First-principles data

We ran RPBE//rev-vdW-DF2 on the reaction MoH2Cp2* + H* → MoHCp2* + H2* on Mo(110) (remark: an adsorbate's ring lies on the surface, and has nearly left its metal; the barrier may be far too high, as the path may not begin at the reactant's lowest pose; probably too high; only an estimate, as no saddle converged) and found that its transition-state energy relative to the separately adsorbed reactants is 2.88 eV.
When a substitutional Zn impurity (Zn_C) in diamond (carbon) (charge 0, spin 1, about C2v symmetry, nucleus: C with 4 C at 1.50 to 1.56 Å, 1.5 Å from the atom with the most spin, mean of 2 alike) is calculated with hybrid DFT (HSE06), the ¹³C hyperfine A-tensor eigenvalue closest to zero is -3.72 MHz, the A(¹³C) principal value (second largest in magnitude) is -6.94 MHz, the ¹³C hyperfine tensor eigenvalue with the largest absolute value is -8.23 MHz and the core spin-polarisation contribution to the ¹³C Fermi contact term is -0.34 MHz.
When gaseous In(CH2tBu)Cl2 (name: dichloro(neopentyl)indium) is calculated with binary-encounter-Bethe (BEB) theory on G0W0 levels//ωB97X-D3(BJ) (remark: not checked against measurements), the peak position of the electron-impact ionization cross section is 72 eV.
We ran r2SCAN+rVV10 on one V atom on free-standing monolayer 1H-MoS2 with Re in place of one Mo (at the transition state for passing through) and found that its normal distance to the central plane of the 2D layer is 0.00 Å, its Q_B(V) is 1.20 e, its local magnetic moment on the V atom from Hirshfeld partitioning is 0.00 Bohr magnetons, its total magnetization is 0.0 Bohr magnetons, its minimum V–Re separation is 2.26 Å and its minimum V–Mo separation is 2.33 Å.
When silicon oxidation by aqueous HOCl in the cluster approximation (Si-Si bond of Si(SiH3)(OH)2-SiH3) (3 further explicit waters, etchant at 1 mol/L, one-step oxidation) is calculated with ωB97M-V/SMD//B3LYP-D4 (remark: this method missed its lab check; only the oxidant's O transfer was searched, and its Cl transfer may be much faster), the in vacuo electronic energy contribution to the free energy of activation at 25 °C is 51.4 kJ/mol, the continuum solvation contribution to the Gibbs energy of activation at 25 °C is -35.1 kJ/mol, the ZPE correction to the activation free energy at 25 °C is 0.5 kJ/mol, the thermal enthalpy correction to ΔG‡ (excluding ZPE) at 25 °C is -3.0 kJ/mol and the entropy correction (-TΔS) to the Gibbs activation energy at 25 °C is 60.1 kJ/mol.
When a Ga atom (bonded to 5 O; to 4 O without the defect; 3.97 Å from the defect) at interstitial H (charge -1; as a hydroxyl; nearest metals Ga at 2.2 Å, In at 2.6 Å, Ga at 2.8 Å, Ga at 2.8 Å and Ga at 3.1 Å) in amorphous In-Ga-O with In:Ga = 1:5 is calculated with DFT (r2SCAN) (remark: not checked against measurements; a learned potential made the glass; metals trap two of the electrons, and in HSE06 such forms are almost never as stable as charge +1; includes a lasting rearrangement of the glass; without the cell's charged background, about 0.2 eV higher per unit of positive charge; with the core hole its sign may differ), the initial-state chemical shift of the Ga 1s binding energy from its mean in the defect-free film is -0.73 eV and the initial-state ΔBE(Ga 1s) vs. the same atom without the defect is -0.71 eV.
When an O atom (neighbours In at 2.14 Å (which has 6 O), In at 2.15 Å (5 O), In at 2.15 Å (6 O), In at 2.17 Å (6 O)) in amorphous In-Zn oxide (In:Zn = 5:1) (defect-free, quenched sample 7, rearranged to a lower form, 1 eV broadening, energy scale calibrated to ZnO's measured peak) is calculated with r2SCAN with half a core hole (remark: not checked against measurements; a learned potential made the glass), the maximum cross-section σ_max of the 1st of 4 O K-edge absorption peaks is 1.09 Mb, the σ_peak (O K-edge, 2nd of 4 peaks) is 0.70 Mb, the O K-edge absorption cross section at the 3rd of 4 peaks is 0.95 Mb and the σ_abs at the 4th of 4 O K-edge maxima is 0.56 Mb.
We ran r2SCAN+rVV10//rev-vdW-DF2 on SiH4 adsorbed on Si-terminated NiSi2(111) precovered with 13.0 Ni per nm² (1.15 nm² cell) (remark: the same calculation in rev-vdW-DF2 missed its lab check on clean surfaces; it binds differently on the clean surface) and found that its adsorption energy difference from the bare surface (positive if weaker) is -1.71 eV.
We ran r2SCAN+rVV10 on an Al atom (bonded to H and 2 C) of intact adsorbed AlHMe2 on bare Ir(111) slab (coverage 0.98 per nm²) (remark: at best metastable, as a reacted form is lower) and found that its bonded Al–H distance is 1.58 Å, its shortest Al-C bond distance is 1.94 Å, its d_max(Al–C) is 1.98 Å and its height above the topmost non-hydrogen atom of the adsorbate-free surface is 4.2 Å.
We ran HSE06 ΔSCF on r2SCAN geometries on the N–Si complex (N_P–Si_Ga) in GaP (gallium monophosphide) (charge -1, atom: Ga with 1 N at 1.95 Å and 3 P at 2.35 to 2.42 Å, 2.0 Å from the defect) (remark: such values missed their lab check, which had only other elements; one k-point can split like atoms by about 0.3 eV) and found that its Ga 2p BE shift vs. pristine crystal is -0.22 eV.
We ran r2SCAN+rVV10 on a 0°-aligned GaSe bilayer with one layer shifting laterally from AbbA BccB to AbbA CaaC registry (under a vertical pressure of 4 GPa, sites lettered from the bottom, anions in capitals) (remark: not checked against measurements) and found that its lattice constant (fixed at the monolayer value) is 3.751 Å, its change in the vacuum-to-vacuum electric potential difference, top minus bottom is 88.4 mV, its 2D switchable OOP polarization (half the absolute change in dipole moment per area) is 0.391 pC/m, its sliding barrier ΔE is 46.86 meV per unit cell, its interlayer sliding barrier per unit area is 3.846 meV/Å^2 and its monolayer 2D elastic constant C11 is 84.3 N/m.
We ran hybrid DFT (HSE06) on N_O-H complex near the a-SiO2/a-InGaZnO4 interface (3.0 Å into the amorphous InGaZnO4 from interface 1) (remark: one site in one model; the passivant doesn't stay bonded at the defect) and found that its total spin magnetization in charge state +5 is 1 Bohr magnetons and its largest atomic Hirshfeld spin population, on N, charge state +5 is 0.52 Bohr magnetons.
When vacancy-mediated Be diffusion in hexagonal Ru (elemental ruthenium) (space group No. 194) (on Ru's site, paired with a vacancy of Ru) is calculated with RPBE on r2SCAN geometries (remark: the same calculation in r2SCAN missed its lab check on differences between solutes), the activation energy of diffusion with equilibrium vacancies is 3.97 eV and the E_a for diffusion at constant c_v is 1.32 eV.
We ran r2SCAN+rVV10//rev-vdW-DF2 on CH on Si-terminated TaSi2(10-12) with 7.9 preadsorbed Si atoms per nm² (1.53 nm² cell) (remark: the same calculation in rev-vdW-DF2 missed its lab check on clean surfaces) and found that its formation energy referenced to gas-phase CH4 and H2 is 1.01 eV and its adsorption energy difference from the bare surface (positive if weaker) is 0.24 eV.
When the insertion reaction YCl3 + SiF2 → Y(SiClF2)Cl2 in the gas phase is calculated with CCSD(T)//ωB97X-D3(BJ) (remark: the same calculation in ωB97M-V missed its lab check on transition metals' reaction enthalpies; the bond is only partly broken in the product), the 298 K reaction enthalpy is -71.4 kJ/mol.
We ran r2SCAN+rVV10 on a C atom (in C2H2; bonded to H and C, and to Si of the surface; one of 2 alike) of reacted C2H2 (inserted into a surface Si-Si bond) on OH- and H-passivated Si(100)-2×1 (one of each per dimer, OH lining one side of the row and H the other) (coverage 0.85 per nm²) (remark: the surface is metastable, as it has a lower form; other products may be lower) and found that its bonded C–H distance is 1.10 Å, its internuclear distance of the carbon-carbon bond is 1.34 Å, its d(C–Si_surf) is 1.87 Å and its height above the topmost non-hydrogen atom of the adsorbate-free surface is 0.0 Å.